At the DFT-HSE06 level, the Ag5 Cu3(100) surface (C2/m, No. 12) (film 9.0 angstroms in thickness) shows an average DOS within approximately ±0.2 eV of the Fermi level of 0.222 states/eV per atom.
At the rVV10 level, a sheet of Hf3Ti2Se10 (C2/m) (2 layers) shows an average DOS within approximately ±0.2 eV of the Fermi level of 0.157 states/eV per atom.
At the DFT (LDA) level, Hf1 Pd2 Pt1 (I4/mmm, No. 139) shows an average DOS within approximately ±0.2 eV of the Fermi level of 0.416 states/eV per atom and an average electron speed at the Fermi level of 4.406 10⁵ m/s.
According to SOGGA, the Hf1 Zn1 Zr4(110) surface (P4/mmm, No. 123) (film 8.9 angstroms in thickness) has an average DOS within approximately ±0.2 eV of the Fermi level of 1.556 states/eV per atom.
At the DFT-HSE06 level, the (101) surface of Pt2Ag3 (I4/mmm) (8.3 Å film) shows an average DOS within approximately ±0.2 eV of the Fermi level of 0.281 states/eV per atom.
At the HISS level, As2 Ba1 Cu4 (R-3m, No. 166) shows an average DOS within approximately ±0.2 eV of the Fermi level of 0.112 states/eV per atom.
According to DFT (LDA), the Co2 Ni1 Si5 V1(100) surface (Imm2, No. 44) (film 3.7 angstroms in thickness) has an average DOS within approximately ±0.2 eV of the Fermi level of 0.503 states/eV per atom.
At the DFT-PBEsol level, IrPdGe2 (Pmn21) shows an average DOS within approximately ±0.2 eV of the Fermi level of 0.183 states/eV per atom.
At the r2SCAN+SOC level, the (111) surface of Fr2TaCl6 (Fm-3m) (18.0 Å film) shows an average DOS within approximately ±0.2 eV of the Fermi level of 1.090 states/eV per atom.
At the DFT (LDA) level, a (001) film of As1 Sc1 (t ≈ 14 Å, outermost Sc atoms replaced with Y) shows an average DOS within approximately ±0.2 eV of the Fermi level of 0.143 states/eV per atom.
At the r2SCAN+rVV10 level, the In2 Pd1 Zr1(001) surface (Cmcm, No. 63) (film 10.4 angstroms in thickness) shows an average DOS within approximately ±0.2 eV of the Fermi level of 0.586 states/eV per atom.
According to DFT-PBEsol, Fe4 Mn1 Ni5 (P4/m, No. 83) has an average DOS within approximately ±0.2 eV of the Fermi level of 0.941 states/eV per atom, a spin polarization near the Fermi level of 10.87 % and a maximum spin magnetic moment on a single atom of 2.510 Bohr magnetons.